Crystal & Symmetry & System & Theory & Remark & Result \\
\hline
Ir(111)-(2×2)-O (θ = 1/4, fcc sites) & - & O atom (in C3CoNO4; bonded to C and Co) of reacted Co(CO)3(NO) (split into C2CoNO3 (on Ir) and CO (on Ir and O)), coverage 0.98 per nm² & r2SCAN ΔSCF on r2SCAN+rVV10 geometries & not checked against measurements; other products may be lower & core-level O 1s binding-energy shift (relative to O bonded to C in gaseous Co(CO)3(NO), after adding the adsorbate-free surface's work function) -3.63 eV; initial-state part of the O 1s shift (relative to O bonded to C in gaseous Co(CO)3(NO), after adding the adsorbate-free surface's work function) -0.86 eV; final-state (screening) part of the O 1s shift (relative to O bonded to C in gaseous Co(CO)3(NO), after adding the adsorbate-free surface's work function) -2.77 eV \\
amorphous In-Zn-O with In:Zn = 1:2 & - & O atom (bonded to 1 In and 3 Zn; 4.00 Å from the defect) at interstitial H (charge +1; as a hydroxyl; nearest metals Zn at 2.4 Å, Zn at 2.5 Å, In at 2.7 Å, In at 2.7 Å and Zn at 3.0 Å) & r²SCAN & such values missed their lab check; a learned potential made the glass & quadrupole coupling C_Q of ¹⁷O -1.42 MHz; field-gradient asymmetry η 0.68 \\
c-elemental silicon & - & complex of an interstitial Cr atom and Sn on a lattice site (Cr_i–Sn_Si), charge +1, spin 5/2, about C2v symmetry & HSE & - & net spin on all the Cr atoms 3.99 electrons; net spin on all the Si atoms 0.96 electrons; net spin on all the Sn atoms 0.05 electrons \\
amorphous In-Ga-Zn oxide (In:Ga:Zn = 3:2:1) & - & O atom (bonded to 2 In and 1 Ga at 1.88 to 2.10 Å), defect-free, quenched sample 8 & HSE06 on r2SCAN geometries & such values missed their lab check; a learned potential made the glass & quadrupole coupling C_Q of ¹⁷O 4.01 MHz \\
rutile titanium(IV) oxide & - & complex of an interstitial H atom and a Ga-on-Ti substitution (H_i–Ga_Ti), charge -1, spin 1/2, about C1 symmetry, nucleus: O with 3 Ti at 1.87 to 2.04 Å, 2.04 Å from the atom with the most spin & r2SCAN on HSE06 geometries & in a test radical the isotropic part was over 25% off the all-electron value & isotropic ¹⁷O hyperfine coupling a 3.44 MHz; axial ¹⁷O hyperfine coupling b (A∥ = a + 2b) -1.88 MHz \\
4H-SiC & P63mc & C on Si's site next to Mg on Si's site, 4H polytype, charge +1, Cs symmetry, local vibrational mode: the highest of 4, mainly a stretch of C-C & PBEsol at r2SCAN's lattice & the ground state's spin is unsure & harmonic wavenumber 1213 cm-1 \\
a perfect crystal of fcc Cu & - & pulled normal to (771) at 0 K with the lateral lattice held and no shear, in its smallest cell, which allows no slip, tension positive & r²SCAN & - & normal stress (at 31.5% strain) 21.9 GPa; normal stress (at 33% strain) 21.9 GPa; normal stress (at 36% strain) 21.9 GPa; normal stress (at 39% strain) 21.7 GPa \\
amorphous Ga-Zn oxide (Ga:Zn = 2:1) & - & O atom (bonded to 3 Ga; 3.35 Å from the defect) at an O vacancy with one H 3.4 Å away (charge +1; as H on metal; the missing O was bonded to 2 Ga and 1 Zn; the metals nearest to the vacant site are Ga at 1.7 Å, Ga at 2.0 Å, Zn at 2.1 Å, Ga at 3.3 Å and Zn at 3.4 Å) & r²SCAN & not checked against measurements; a learned potential made the glass; without the cell's charged background, about 0.2 eV higher per unit of positive charge; with the core hole its sign may differ & initial-state O 1s binding-energy shift (relative to its element's mean in the defect-free film) 0.28 eV; initial-state O 1s binding-energy shift (relative to the same atom without the defect) -0.09 eV \\
monoclinic (P21/c) ZrO2 with Mg on 3.12% of the cation sites, compensating vacancies on 1.56% of the O sites and uncompensated vacancies on 1.56% of the O sites & - & stress-free, one quasi-random Zr31MgO62 cell & r2SCAN+rVV10 & - & density 5.703 g/cm³; effective polar phonon frequency 352 cm-1 \\
(101) surface of α-cristobalite SiO2 with a single-silanol density of 4.9 nm⁻² & - & etch step (*NH)SiF2(CH3) + H2O(g) → *NH2 + SiF2(CH3)(OH)(g) (H2O breaking the last Si-N back bond), 1.63 nm² cell & r2SCAN+rVV10 & - & highest occupied level of the slab (after the step, with any gaseous product gone, relative to vacuum) -7.45 eV; lowest unoccupied level of the slab (after the step, with any gaseous product gone, relative to vacuum) -1.41 eV; change in the cell's outward dipole (after the step, with any gaseous product gone, from the surface before the step) -0.18 e Å \\
m-hafnium(IV) oxide & - & complex of an interstitial H atom and an In-on-Hf substitution (H_i–In_Hf), charge +1, spin 1/2, about C1 symmetry, nucleus: Hf with 7 O at 2.07 to 2.20 Å, 2.07 Å from the atom with the most spin & PBEsol on HSE06 geometries & the isotropic part lacks core polarization & isotropic ¹⁷⁷Hf hyperfine coupling a -17.4 MHz; axial ¹⁷⁷Hf hyperfine coupling b (A∥ = a + 2b) 0.50 MHz \\
Al(CH3CH(CH2)CH3)(Me-amd)(ads) → Al(CH3CH(CH2)CH3)(ads) + Me-amd(ads) on RuAl(110) (Al/Ru termination) & - & Me-amd: N,N'-dimethylacetamidinate & RPBE//rev-vdW-DF2 & this method puts whole depositions too far uphill & reaction energy (each species adsorbed separately) -0.24 eV \\